## HfWAlC (P-6m2)
GGA-PBEsol results
cell volume per atom: 14.5 Å³ per atom